Simulation summary

Task: estimate the r2SCAN+rVV10 result for Mg4InPSe4 (Pmc2_1).
Answer: formation energy -1.2 eV per atom

Task: estimate the r2SCAN+U result for K4Fe3AlO8 (Cc).
Answer: formation energy -2.0 eV per atom

Q: What does DFT (r2SCAN) give for Mg4TaN4 (C2)?
A: The formation energy is -1.1 eV per atom.

Q: What does r2SCAN+rVV10 give for NiAuSn2Bi4 (P3)?
A: The formation energy is 0.0 eV per atom.

Task: estimate the hybrid DFT (HSE06) result for BaSrRe2O6 (Fm-3m).
Answer: formation energy -2.1 eV per atom

Task: estimate the DFT (r2SCAN) result for InSi (Cccm).
Answer: formation energy 0.0 eV per atom

Task: estimate the DFT (r2SCAN) result for Ag2NbO3 (Pmma).
Answer: formation energy -1.7 eV per atom

Task: estimate the DFT (r2SCAN) result for V6InSn (Amm2).
Answer: formation energy -0.1 eV per atom

Q: What does DFT (r2SCAN) give for MgTa2Mn (P4/mmm)?
A: The formation energy is 0.2 eV per atom.

Q: What does r2SCAN+rVV10 give for Y3BiO6 (P-1)?
A: The formation energy is -3.2 eV per atom.

Q: What does DFT (r2SCAN) give for PtSc2ZrO6 (C2/m)?
A: The formation energy is -3.1 eV per atom.

Task: estimate the r2SCAN+rVV10 result for Cu2Ge2Te3 (P6_3/mmc).
Answer: formation energy 0.0 eV per atom

Task: estimate the r2SCAN+U result for columbite-type NiV2O6 (Pbcn).
Answer: formation energy -2.1 eV per atom

Task: estimate the DFT-PBEsol result for MnTh2N3 (Immm).
Answer: formation energy -1.5 eV per atom

Task: estimate the DFT (r2SCAN) result for La3MoO6 (P-1).
Answer: formation energy -3.1 eV per atom

Q: What does r2SCAN+rVV10 give for BiCu4O4 (P1)?
A: The formation energy is -0.8 eV per atom.

Task: estimate the DFT (r2SCAN) result for Au3GaO4 (Cmmm).
Answer: formation energy -0.6 eV per atom

Task: estimate the DFT (r2SCAN) result for AlRhZrO5 (P2_1/c).
Answer: formation energy -2.7 eV per atom

Task: estimate the r2SCAN+rVV10 result for ScIn3S6 (C2/c).
Answer: formation energy -1.1 eV per atom

Q: What does DFT (r2SCAN) give for Hf3B (Pnma)?
A: The formation energy is -0.4 eV per atom.

Q: What does DFT (r2SCAN) give for SmAgUO5 (P4/nmm)?
A: The formation energy is -2.7 eV per atom.

Task: estimate the DFT (r2SCAN) result for Ca3NiSi6 (R3m).
Answer: formation energy -0.5 eV per atom

Q: What does rev-vdW-DF2 give for In2Sb2Te3 (R-3m)?
A: The formation energy is -0.2 eV per atom.

Q: What does DFT (r2SCAN) give for Co2HfGe (Pnma)?
A: The formation energy is -0.3 eV per atom.

Task: estimate the DFT (r2SCAN) result for Zr2NbGe2 (P4/mbm).
Answer: formation energy -0.8 eV per atom

Task: estimate the DFT (r2SCAN) result for Cu3HfO5 (P21/c).
Answer: formation energy -1.7 eV per atom

Q: What does DFT (r2SCAN) give for Fe2MnGe (P4/mmm)?
A: The formation energy is -0.1 eV per atom.

Task: estimate the r2SCAN+U result for Cs8Cu6ReF18 (Fm-3m).
Answer: formation energy -2.2 eV per atom

Q: What does r2SCAN+rVV10 give for AgAsSe3 (P2_1/c)?
A: The formation energy is -0.1 eV per atom.

Q: What does DFT (r2SCAN) give for Ta2CoZn (P4/nmm) (spin-unpolarized)?
A: The formation energy is 0.0 eV per atom.

Q: What does r2SCAN+rVV10 give for GaSbSe3 (P21/c) (no spin)?
A: The formation energy is -0.4 eV per atom.

Task: estimate the DFT (r2SCAN) result for Ti6CN2 (P4_2/mnm).
Answer: formation energy -1.2 eV per atom